First-principles data

We ran r2SCAN+rVV10 on K3TlNp2S6 [C2/m] and found that its mean atomic volume is 27.4 Å³/atom.